Formula	Case	Theory	Remark	Centroid of the Zr d resonance in the conduction band with respect to the VBM [eV]	Lower edge of the Zr d level in the conduction band relative to the VBM [eV]	Energy above the valence band edge of the top of the Zr d level in the conduction band [eV]	Electron occupancy of the resonant Zr d level in the CB [%]	Zr character of the Zr d level in the conduction band [%]
MgZnO2, Pmc2₁ phase, with 12.5% of Mg replaced by Zr (2.6 × 10^21 cm^-3)	ordered (non-random) alloy, ordered array of neutral dopants, undoped-host r2SCAN cell, site point group Cs, SOC off	TASK on r2SCAN geometries	not checked against measurements; the host is distorted throughout the cell; another form is close in energy, and other methods may prefer it	6.70	5.46	9.40	0.0	51
MgZnO2 (Pmc21) with Zr on 6.25% of the Zn sites (1.3×10²¹ cm⁻³)	ordered alloy, periodic array of neutral dopants, at the undoped r2SCAN lattice, no spin-orbit coupling	HSE06 on r2SCAN geometries	not checked against measurements	6.86	6.44	7.41	0.0	51